First-principles data

Compound & Space group & Method & ⟨d⟩ from the Ga site to its 9 NNs [Å] \\
\hline
Ir$_4$Ga$_4$AlB & #12 & DFT-r2SCAN & 2.739 \\